DFT results

Within HSE06, BaSrLa2CoTe2O12 [R3] is found to have a crystallographic density D_x of 6.553 g/cm³, a mean NN distance of 2.059 Å, a lattice constant a of 5.687 Å, a c-axis length of 27.39 Å, an average distance from Ba to its 6 nearest neighbors of 2.735 Å and an average distance from Sr to its 6 nearest neighbors of 2.595 Å.
Within r²SCAN, Zn substituting for Ti in Ti2Ag [I4/mmm] (1 in 18) is found to have a substitution energy E_sub of 0.08 eV.
Cs substituting for Ba in barium carbide [C2/c] (doped with 25% cesium) was studied in rMGGAC, where its cell spin magnetic moment equals 0.999 Bohr magnetons and its largest atomic spin magnetic moment equals 0.121 Bohr magnetons.
a (110)-oriented Ti5RuFe4 surface [P4/mmm] (6.3 Å thick film) was studied in r²SCAN (remark: doubtful), where its theoretical E_g equals 0.00 eV.
Mg2Cd2HgSeTe4 [C2] was studied in PBEsol, where its cell volume per atom equals 32.5 Å^3/atom.
Within r²SCAN, P substituting for Si (site 5 of 7) in Si7C [Pm] (1.79% P) is found to have a lattice constant a of 6.026 Å, a cell parameter along the b axis of 3.639 Å, a c-axis length of 6.312 Å, a doped-site bond distance d_avg, averaged over the 4 nearest neighbours of 2.281 Å and a per-atom volume change ΔV/V_0 of -0.169 %.
Au substituting for Pd (next to 5 Al and 7 Pd) in Pd5Al3 [Pbam] (substitution level 1/20) was studied in r²SCAN, where its substitution energy E_sub equals 0.79 eV.
Au substituting for vanadium in orthorhombic vanadium pentoxide [Pmmn] (substitution level 1/8) was studied in HSE06, where its theoretical gap between the highest occupied and lowest unoccupied levels equals 0.972 eV, its cell spin magnetic moment equals 2 Bohr magnetons and its largest atomic spin magnetic moment equals 1.068 Bohr magnetons.
Sb substituting for Bi in Cu2BiO4 [C2/c] (1 in 4) was studied in PBEsol (remark: doubtful: it relaxed to a cell whose proportions differ from the given one's by over 8%), where its substitution energy E_sub equals 0.02 eV.
Within r²SCAN, a (100) film of Y2Mo2Ge2C (about 9 Å thick (on the ordered crystal's own axes), with Cr for the outermost Mo) (remark: doubtful) is found to have a work function φ of 3.56 eV.
S substituting for O (site 3 of 7) in Al2Ti2GeO9 [C2/m] (substitution level 1/18) was studied in r²SCAN, where its lattice constant a equals 15.00 Å, its cell parameter along the b axis equals 5.640 Å, its c-axis length equals 7.697 Å, its doped-site bond distance d_avg, averaged over the 2 nearest neighbours equals 2.244 Å and its per-atom volume change ΔV/V_0 equals 7.754 %.
Within r²SCAN, P substituting for O (3-fold site) in Bi12SnO20 [I23] (substitution level 1/20) is found to have a cell spin magnetic moment of 1 Bohr magnetons.
A neutral native Ba interstitial in BaGaAl [P3m1] (54-site supercell) was studied in r²SCAN, where its maximum atomic displacement in the host lattice equals 0.555 Å.
Sc2AlNbO7 [Cm] was studied in SevenNet-l3i5 (machine-learned potential), where its lowest q = 0 optical phonon frequency ν_opt (minus sign if imaginary) equals 91.29 cm-1.
Within LDA, Al substituting for In in CuInBrI3 [P1] (substitution level 1/5) (remark: doubtful: it includes the strain energy of another functional's geometry) is found to have a substitution energy E_sub of -0.95 eV.
Within r²SCAN, VPt3 [Pm-3m] (remark: doubtful) is found to have a mean Fermi velocity ⟨v_F⟩ of 2.953 10⁵ m/s.
Within PBEsol, a thin (11-20)-oriented layer of In2AuCoSb2 (slab thickness of about 9 Å, surface indexed in the ordered cell) is found to have a lattice constant a of 7.704 Å, a cell parameter along the b axis of 8.073 Å, a mean NN distance of 2.591 Å and a height difference Δz between the highest and lowest atoms of 6.934 Å.
Sr4Mg4Ga3Sn [Pm] was studied in LAK (remark: doubtful: it includes the strain energy of another functional's geometry), where its ΔE_mix vs. Pnma SrMgSn and Pnma SrMgGa equals 6.128 meV per atom.
Within r2SCAN+rVV10, Fe substituting for Ir in Ca4Ir [Pm-3m] (1 in 8) is found to have a DOS within ~0.4 eV of E_F of 0.610 states/eV per atom, a spin polarization ratio near the Fermi energy of 1.18 % and a largest atomic spin magnetic moment of 2.894 Bohr magnetons.
Lu substituting for La (8-fold site) in monoclinic lanthanum oxyorthosilicate (substitution level 1/8) was studied in r2SCAN+rVV10, where its substitution energy E_sub equals 0.61 eV.
A neutral Hg vacancy in Be2CdHgTe4 [I-4] (40-atom cell) was studied in HSE06 (remark: doubtful: the k-mesh, or the interpolation on it, may be too coarse), where its theoretical widest DOS gap near the Fermi level E_F equals 1.937 eV.
A neutral Te vacancy (site 5 of 8) in CdZnTe2 [R3m] (48-atom cell) was studied in HSE06, where its theoretical widest DOS gap near the Fermi level E_F equals 1.353 eV and its theoretical gap between the highest occupied and lowest unoccupied levels equals 1.353 eV.
Within r2SCAN+SOC, Sb substituting for P (site 2 of 2) in Ta5As2P3 [P-6m2] (substitution level 1/9) is found to have a DOS within ~0.4 eV of E_F of 0.159 states/eV per atom.
Within SG4, Ag4Cu3Al [R3m] (remark: doubtful: it includes the strain energy of another functional's geometry) is found to have a formation enthalpy of 0.05 eV per atom.